Calculated properties

MgZnGe2O6 (space group R3)
functional: DFT-PBE
remark: doubtful
hole conductivity effective mass (directional harmonic mean): 2.483 m_e